Simulation summary

DFT-PBEsol predicts that Ga2InN2As (space group Imm2) (+0.75% equibiaxial strain in (001)) has a lowest Γ-point phonon frequency excluding acoustic modes (imaginary reported as negative) of 63.28 cm⁻¹.
DFT-r2SCAN gives IrAgK2Cl6 (space group P-3m1) (uniaxial strain ∥ [1-100]: +1%) a lowest Γ-point phonon frequency excluding acoustic modes (imaginary reported as negative) of -29.85 cm⁻¹.
DFT-HSE06 predicts that ScSi (space group Cmcm) (on the lattice of YSi) has a lowest Γ-point phonon frequency excluding acoustic modes (imaginary reported as negative) of 149.2 cm⁻¹.
DFT-r2SCAN gives CdCu2GeTe2Se2 (space group C2) a lowest Γ-point phonon frequency excluding acoustic modes (imaginary reported as negative) of 46.31 cm⁻¹.
DFT-PBEsol gives Sn2O3 (space group P21/c) a lowest Γ-point phonon frequency excluding acoustic modes (imaginary reported as negative) of 62.44 cm⁻¹, a mean high-frequency relative permittivity of 6.666 and a polarization-averaged long-wavelength refractive index of 2.582.
DFT-HSE06 gives AlIn2Sc2N5 (space group R3m) a lowest Γ-point phonon frequency excluding acoustic modes (imaginary reported as negative) of 86.46 cm⁻¹.
DFT-PBEsol gives ZrCd2O4 (space group Pbam) (in the Ca2ZrO4 lattice) a lowest Γ-point phonon frequency excluding acoustic modes (imaginary reported as negative) of 61.23 cm⁻¹, a mean high-frequency relative permittivity of 5.531 and a polarization-averaged long-wavelength refractive index of 2.352.
DFT-PBEsol gives Al3PAsSb (space group Cm) (under 1.5 GPa) a lowest Γ-point phonon frequency excluding acoustic modes (imaginary reported as negative) of 69.86 cm⁻¹, an average lattice thermal conductivity at 300 K of 27.43 W/m·K and an average κL at 300 K (isotopically pure) of 27.80 W/m·K.
DFT-HSE06 predicts that PdY (space group Cmcm) (+2.4% [010] uniaxial strain, lateral dimensions fixed) has a lowest Γ-point phonon frequency excluding acoustic modes (imaginary reported as negative) of 88.70 cm⁻¹.
DFT-HSE06 predicts that HfPbSe3 (space group P-1) has a lowest Γ-point phonon frequency excluding acoustic modes (imaginary reported as negative) of 25.21 cm⁻¹.
r²SCAN+D4 gives RbMgCl3 (space group Pm-3m) (+1% biaxial strain in the (110) plane) a lowest Γ-point phonon frequency excluding acoustic modes (imaginary reported as negative) of 69.95 cm⁻¹, a mean high-frequency relative permittivity of 2.705 and a polarization-averaged long-wavelength refractive index of 1.645.
r²SCAN+D3(BJ) predicts that InS (space group P63/mmc) has a lowest Γ-point phonon frequency excluding acoustic modes (imaginary reported as negative) of 20.27 cm⁻¹.
DFT-PBEsol predicts that FeLaSr (space group Cmcm) has a lowest Γ-point phonon frequency excluding acoustic modes (imaginary reported as negative) of 44.01 cm⁻¹.
r²SCAN+D3(BJ) predicts that RuHfI6 (space group P-31m) (+1.5% equibiaxial strain in (0001), other strain components zero) has a lowest Γ-point phonon frequency excluding acoustic modes (imaginary reported as negative) of -48.09 cm⁻¹.
DFT-r2SCAN predicts that LaPdPb2Si (space group I4mm) (on the lattice of LaPdGe2Si) has a lowest Γ-point phonon frequency excluding acoustic modes (imaginary reported as negative) of 90.27 cm⁻¹.
DFT-PBEsol predicts that PdIrV (space group P6_3/mmc) (in the VIrCo lattice) has a lowest Γ-point phonon frequency excluding acoustic modes (imaginary reported as negative) of 120.0 cm⁻¹.